Simulation summary

r2SCAN-L predicts that Cu1 Ru2 (P6_3/mmc) has a density of states within about 0.2 eV of the Fermi level of 1.196 states/eV per atom.
DFT-r2SCAN gives Se3 Ti2 (R-3c) (+1% biaxial strain in the (0001) plane) a density of states within about 0.2 eV of the Fermi level of 0.519 states/eV per atom, an energy relative to the unstrained cell of 0.906 meV/atom and a mean in-plane stress, positive in tension of 0.997 GPa.
HSE03 predicts that ordered W0.5Mo0.5Ru (P4/mmm) has a density of states within about 0.2 eV of the Fermi level of 0.832 states/eV per atom and a mean Fermi velocity of 6.758 10⁵ m/s.
DFT-PBEsol gives Au1 S1 Te2 (Cm) a density of states within about 0.2 eV of the Fermi level of 0.387 states/eV per atom, a mean Fermi velocity of 6.033 10⁵ m/s, a shear modulus (Hill average) of 11.99 GPa, a Young's modulus (Hill average) of 32.76 GPa, a Drude plasma energy (mean over directions) of 4.287 eV and a resistivity times mean free path, ρλ (mean over directions) of 19.69 10⁻¹⁶ Ω m².
DFT-PBEsol predicts that Al2 B1 Ga1 Sb4 (P3m1) has a density of states within about 0.2 eV of the Fermi level of 0.053 states/eV per atom, a shear modulus (Hill average) of 32.11 GPa, a Young's modulus (Hill average) of 81.57 GPa, an elastic constant C11 of 101.0 GPa, an elastic constant C12 of 38.24 GPa and an elastic constant C13 of 29.59 GPa.
DFT (LDA) predicts that NiPdIn4 (P4/mmm) has a density of states within about 0.2 eV of the Fermi level of 0.410 states/eV per atom.
BEEF-vdW predicts that Ca1 In1 Li2 S4 (I-42m) (on the lattice of CaAg2InS4) has a density of states within about 0.2 eV of the Fermi level of 1.007 states/eV per atom.
DFT-PBEsol gives Ta2NiAu (P4mm) a density of states within about 0.2 eV of the Fermi level of 0.664 states/eV per atom, a mean Fermi velocity of 2.892 10⁵ m/s, a Drude plasma energy (mean over directions) of 3.464 eV, a Drude plasma energy (in the basal plane) of 3.915 eV, a Drude plasma energy (along c) of 2.309 eV and a resistivity times mean free path, ρλ (mean over directions) of 15.37 10⁻¹⁶ Ω m².
DFT-r2SCAN predicts that SnGe4C (P3m1) has a density of states within about 0.2 eV of the Fermi level of 0.160 states/eV per atom.
DFT-r2SCAN gives Al2 Ge1 Ni2 (P-3m1) a density of states within about 0.2 eV of the Fermi level of 0.248 states/eV per atom.
r2SCAN+D3(BJ) predicts that Hf2 Se1 Te5 Zr1 (P3m1) (at 2 GPa) has a density of states within about 0.2 eV of the Fermi level of 0.206 states/eV per atom.
r2SCAN+rVV10 predicts that Cd1 Ni4 Sc1 (F-43m) (on the lattice of ScMnNi4) has a density of states within about 0.2 eV of the Fermi level of 0.590 states/eV per atom.
vdW-DF2 gives Y2LuAlO (P4/mmm) a density of states within about 0.2 eV of the Fermi level of 0.672 states/eV per atom.
DFT-HSE06 gives Ga1 N1 Ti2 (R3m) a density of states within about 0.2 eV of the Fermi level of 0.333 states/eV per atom and a mean Fermi velocity of 4.638 10⁵ m/s.
TASK gives B3 In2 P5 (Imm2) (on the lattice of Ga2B3P5) a density of states within about 0.2 eV of the Fermi level of 0.041 states/eV per atom.
r2SCAN+SOC predicts that BaPtZn2Ga (I4mm) has a density of states within about 0.2 eV of the Fermi level of 0.465 states/eV per atom.